First-principles data

compound; space group; system; theory; remark; result
LiKRbSb; No. 187; -; SevenNet-l3i5 (machine-learned potential); -; "elastic constant C44 9.30 GPa; Poisson's ratio (Hill average) 0.277; longitudinal speed of sound in a polycrystal 3.031 km/s; transverse speed of sound in a polycrystal 1.683 km/s; elastic Debye temperature 168.4 K"
Mn3Sn; P63/mmc; -; PBEsol+DMFT; -; "largest lasting moment of a d shell in the paramagnet 2.024 μB; largest instantaneous moment of a d shell 2.688 μB"
InAgOS; No. 14; -; MACE-MPA-0 (machine-learned potential); doubtful; volume 20.5 Å³ per atom
NiPt2Fe; No. 123; +1.5% biaxial strain in the (001) plane, other dimensions held; DFT-r2SCAN; -; "density of states within about 0.2 eV of the Fermi level 0.588 states/eV per atom; mean Fermi velocity 4.243 10⁵ m/s; spin polarisation near the Fermi level -54.00 %; largest spin moment on one atom 3.527 μB; energy relative to the unstrained cell 9.380 meV/atom; mean in-plane stress, positive in tension 7.146 GPa"